Simulation summary

Rb2PtI4 [P4/mmm]
functional: DFT-HSE06
calculated band gap: 2.3 eV

NbFeP [Pnma]
functional: DFT-PBEsol
net magnetic moment: 0.0 μB per atom

TlBiF6 [R-3]
functional: r2SCAN+rVV10
density: 6.96 g/cm³
energy above competing phases: 245 meV/atom
cohesive energy: 3.40 eV/atom

KSrSb [Pnma]
functional: DFT-r2SCAN
formation energy: -1.0 eV per atom